{"compound": "ordered Sr3Si0.75Ge0.25O", "space_group": "Pm", "method": "CAM-B3LYP", "computed smallest direct gap [eV]": 3.151}
{"compound": "GeSb2Te4", "system": "2D form, uniaxial strain εxx = +1%, x ∥ shortest lattice vector", "method": "DFT-PBEsol", "computed smallest direct gap [eV]": 0.479}
{"compound": "Zn2HgTe3", "space_group": "P1", "system": "-1.2% uniaxial strain along [001]", "method": "DFT-r2SCAN", "computed smallest direct gap [eV]": 0.648}
{"compound": "C5H6N2S5", "space_group": "P-1", "method": "GW (G0W0 from r2SCAN)", "computed smallest direct gap [eV]": 2.864}
{"compound": "PtS", "space_group": "P4_2/mmc", "system": "biaxially strained by +0.75% in the (001) plane", "method": "WC", "computed smallest direct gap [eV]": 0.419, "experimental value": "unstrained PtS (P42/mmc): optical gap = 0.8 eV (300 K, direct)"}
{"compound": "SnO2", "system": "2D form", "method": "DFT-PBEsol", "computed smallest direct gap [eV]": 3.274}
{"compound": "Ba2AlTaO6", "space_group": "Fm-3m", "method": "B3LYP", "computed smallest direct gap [eV]": 5.547}
{"compound": "LiAs3O8", "space_group": "C2/m", "method": "DFT-HSE06", "computed smallest direct gap [eV]": 3.172}
{"compound": "Cs2HAuI6", "space_group": "I4/mmm", "method": "DFT-HSE06", "computed smallest direct gap [eV]": 1.699}
{"compound": "ordered Hf0.75Zr0.25S1.25Se0.75", "space_group": "P3m1", "method": "GW (G0W0 from r2SCAN)", "computed smallest direct gap [eV]": 1.961}
{"compound": "21R-SiC", "space_group": "R3m", "method": "GFN1-xTB (tight binding)", "computed smallest direct gap [eV]": 2.941, "experimental value": "SiC (3C, F-43m): smallest direct gap = 6.0 eV (298 K)"}
{"compound": "C18H12ClN3O3", "space_group": "P-1", "system": "P = 8 GPa", "method": "DSH", "computed smallest direct gap [eV]": 3.572}